According to LDA on r²SCAN+rVV10 geometries, a free-standing (011) film of 8 cation layers cut from polar orthorhombic (Pca21) Hf0.5Zr0.5O2 (polar axis c, Hf and Zr in alternate planes, with 2 × (F⁻ added on the positive face and O replaced by F on the negative face) per 37 Å² cell, faces named by its polarization as cut) (remark: not checked against measurements; the film left that phase as it relaxed, and what it became depends on the search; rough, as the bare film leaves this phase) has an energy change from the bare film (per pair of charges put on the faces, taking up HF and giving off H2O, negative if favorable) of -1.987 eV.